First-principles data

We ran GGA-PBEsol on the solute Sb on the (111) surface of copper in #225 (unreconstructed, with the B step (close-packed, with a triangular microfacet), on the vicinal (332) surface with terraces 11.7 Å wide, one Sb per 7.6 Å of step, with Sb as an adatom on the terrace, in an hcp hollow) and found that its height relative to the unrelaxed terrace is 1.95 angstrom and its closest Sb-Cu contact is 2.50 angstrom.